Calculated properties

1. cubic Ag3TaTe4 (P-43m): r2SCAN+rVV10 calculated density 6.57 g/cm3, energy relative to the most stable decomposition products 0 meV/atom, E_coh 3.70 eV atom⁻¹